First-principles data

crystal & symmetry & theory & remark & energy of mixing from NiSn4 and NiPb4 in the I4/mmm structure [meV/atom] \\
\hline
orthorhombic NiSn2Pb2 & No. 71 & rev-vdW-DF2 & doubtful: it includes the strain energy of another functional's geometry & -0.370 \\